DFT-PBEsol gives wurtzite-type AlN with boron substituted on 4.17% of the cation sites ((0001) film, -2% biaxial strain, Al<sub>46</sub>B<sub>2</sub>N<sub>48</sub> SQS cell, homogeneous polarization switching via the h-BN-like structure) (remark: the same calculation in r2SCAN+rVV10 missed its lab check; real films switch at far lower fields) an intrinsic coercive field from max. dE/dP along the path, forward switching of 44.2 MV/cm and a theoretical intrinsic coercivity from the steepest slope of the polarization-reversal path, backward of 44.2 MV/cm. ωB97M(2) with measured sublimation enthalpies predicts that the reaction Mo(C6H6)(CO)3(g) + 3 N2O(g) → Mo(s) + C6H6(g) + 3 CO2(g) + 3 N2(g) (remark: the same calculation in ωB97M-V missed its lab check) has a 298 K reaction enthalpy of -10.24 eV. PBEsol + transition-state theory with r2SCAN vibrations predicts that the Si vacancy on Ni/Si-terminated fluorite NiSi2(110) (unreconstructed) (remark: the same calculation in r2SCAN missed its lab check on pure metals' adatoms; which defect holds an off-stoichiometry is unsure; this ideal face wouldn't be stable in equilibrium) has a log10 of the surface mass-transport diffusivity δD (cm³/s) at 100 °C along [-110], stoichiometric crystal of -38.3, a log10 of the surface mass-transport diffusivity δD (cm³/s) at 300 °C along [-110], stoichiometric crystal of -28.0 and a log10 of the surface mass-transport diffusivity δD (cm³/s) at 400 °C along [-110], stoichiometric crystal of -25.1. optB88-vdW//rev-vdW-DF2 gives N2 adsorbed on Al-terminated RuAl(100) (remark: the same calculation in rev-vdW-DF2 missed its lab check on binding energies) a Gibbs adsorption energy within the harmonic approximation at 200 °C and 10 Pa of 0.53 eV, a Gibbs adsorption energy within the harmonic approximation at 300 °C and 10 Pa of 0.79 eV and a Gibbs adsorption energy within the harmonic approximation at 400 °C and 10 Pa of 1.04 eV. harmonic transition-state theory on optB88-vdW//rev-vdW-DF2 gives the reaction CH3CH* + O* → CH3C* + OH* on Rh(211) (remark: the same calculation in rev-vdW-DF2 missed its lab check on barriers) a log10 of the forward rate coefficient in s⁻¹ per surface site at 200 °C, for unit coverages of the reactants of 0.3, a log10 of the forward rate coefficient in s⁻¹ per surface site at 300 °C, for unit coverages of the reactants of 2.5, a log10 of the forward rate coefficient in s⁻¹ per surface site at 400 °C, for unit coverages of the reactants of 4.1 and a log10 of the backward rate constant in site⁻¹ s⁻¹ at 300 °C and unit coverages of -2.8. DFT (LDA) predicts that wurtzite-type GaN with boron substituted on 2.08% of the cation sites (zero pressure, one Ga<sub>47</sub>BN<sub>48</sub> SQS, single-domain state) (remark: not checked against measurements) has a piezoelectric stress constant e33 of 0.79 C m⁻², a piezoelectric stress constant e31 of -0.46 C m⁻², a piezoelectric stress constant e15 of -0.31 C m⁻² and an e<sub>31</sub>,eff of a substrate-clamped thin film of -0.65 C m⁻². r2SCAN+rVV10 gives a surface Ti atom (bonded to 6 O; 2.3 Å below the surface's top heavy atom) of chlorinated rutile TiO2(110), with 2.6 terminal Cl and 2.6 bridging Cl per nm² a d<sub>min</sub>(Ti–O) of 1.80 Å and a distance from Ti to its farthest bonded O neighbor of 2.08 Å. HSE06 on r2SCAN+rVV10 geometries predicts that a free-standing ZrO<sub>2</sub> slab (parent phase: polar orthorhombic Pca21, orientation: (100), cation layers: 4) (polar axis ∥ c, surface O-to-F exchange (2 F per O) at a coverage of 2 exchanged O per 26 Å² on each face) (remark: not checked against measurements; the k-mesh can miss a band edge) has an E<sub>ea</sub> relative to the bulk conduction-band edge (mean of both sides) of 4.76 eV. PBE0-D3(BJ)//ωB97X-D3(BJ) predicts that the exchange reaction MoO<sub>2</sub>Br<sub>2</sub>(g) + SiH(CH<sub>3</sub>)<sub>3</sub>(g) → MoH(O)<sub>2</sub>Br(g) + SiBr(CH<sub>3</sub>)<sub>3</sub>(g) (remark: not checked against measurements) has a ΔH<sub>r</sub>(T = 298 K) of 24.9 kJ/mol. LAK on r2SCAN geometries predicts that an O atom (bonded to 2 Ga and 1 Zn at 1.85 to 2.00 Å) in a-GaZnO (Ga:Zn = 1:2) (pristine structure from quench run 1) (remark: such values missed their lab check; a learned potential made the glass; the sign means little, as η is near 1) has an oxygen-17 quadrupolar coupling C_Q of -5.20 MHz. DD-PBE0 on HSE06 geometries predicts that a complex of a C substitutional on O and a P substitutional on Si in α-quartz SiO<sub>2</sub> (space group P3<sub>2</sub>21) (charge 0, spin 1/2, about C1 symmetry, nucleus: Si with 3 O at 1.62 to 1.63 Å and 1 C at 1.77 Å, 1.77 Å from the atom with the most spin) (remark: the isotropic part lacks core polarization) has a Fermi-contact hyperfine coupling a for silicon-29 of 50.5 MHz and an anisotropic ²⁹Si hyperfine constant b (A∥ = a + 2b) of -2.16 MHz. transition-state theory on r2SCAN+rVV10 gives the reaction Ru(EtCp)(dmpd) → Ru(EtCp)* + dmpd* (Ru(EtCp)(dmpd) = (2,4-dimethylpentadienyl)(ethylcyclopentadienyl)ruthenium) at a full inhibitor layer of acetylacetone (enol) (bound by Hacac → C5H7O2* + ½ H2; 3.4 per nm²), less one molecule per cell, on bare TiN(100) (1.78 nm² cell, gas at 10 Pa) (remark: not checked against measurements; from a constrained structure, not a true saddle; its electronic state is in doubt; with estimated vibrations) an Arrhenius activation energy at 250 °C, relative to the adsorbed state of 4.93 eV, a log₁₀ of the Arrhenius prefactor for the surface reaction starting from the adsorbed state, in s⁻¹, at 250 °C of 13.6 and a log10(k/s⁻¹) from the adsorbed state at 250 °C of -34.0.